Within DFT-PBE, Y2Ta7Ir3B8 (space group Pmmm) is found to have a density of 13.47 g/cm³, a decomposition energy ΔE_d (compound minus competing phases) of 49 meV/atom, a cohesive energy of 7.63 eV/atom and a density of states at the Fermi energy of 0.33 per eV per atom. Within G0W0@r2SCAN, potassium biselenite (KHSeO3) (space group P-1) is found to have a calculated difference between the direct and fundamental G0W0 band gaps without excitonic effects of 0.20 eV. As measured, CaTiO3 (Pnma) has a density of 4 g/cm³. As measured, CaTiO3 (orthorhombic perovskite, Pnma) has a smallest direct gap of 3.5 eV (Gamma-Gamma, approximate). Within DFT-HSE06, calcium titanium oxide (CaTiO3) (space group R-3) is found to have a calculated minimum vertical gap between the valence and conduction bands of 5.48 eV, a density of 3.74 g/cm³ and a decomposition energy ΔE_d (compound minus competing phases) of 34 meV/atom. Within DFT-r2SCAN, LiBaP3O9 (space group R3) is found to have a magnetic moment per atom of 0.00 μ_B/atom. Within DFT-HSE06, S8O (space group Pca21) is found to have a calculated energy gap of 3.03 eV. Within DFT-r2SCAN, Sc2Ti2B5C (space group P-3m1) is found to have an average volume per atom of 10.3 Å^3/atom. Eu2SeF2 (space group P-3m1) was studied in r2SCAN+rVV10, where its magnetic moment per atom equals 2.80 μ_B/atom. Within r2SCAN+rVV10, ReO2Cl2 (space group C2/m) is found to have an average volume per atom of 18.9 Å^3/atom. Within r2SCAN+rVV10, La2PBr2 (space group P-3m1) is found to have a density of 4.95 g/cm³, a decomposition energy ΔE_d (compound minus competing phases) of -16 meV/atom, a cohesive energy of 5.07 eV/atom and a density of states at the Fermi energy of 0.33 per eV per atom. CaRhBi (space group P-62m) was studied in DFT-r2SCAN, where its density equals 8.58 g/cm³, its decomposition energy ΔE_d (compound minus competing phases) equals 31 meV/atom, its cohesive energy equals 3.89 eV/atom and its density of states at the Fermi energy equals 0.47 per eV per atom. Ca3As4 (space group Fdd2) was studied in G0W0@r2SCAN, where its minimum direct gap from r²SCAN-based G₀W₀ equals 1.51 eV and its G₀W₀/r²SCAN gap difference E_g(direct) − E_g(fundamental) equals 0.29 eV. rock-salt ZrSe (spin-restricted) was studied in DFT-PBE, where its density equals 6.86 g/cm³, its cohesive energy equals 5.42 eV/atom and its density of states at the Fermi energy equals 0.82 per eV per atom.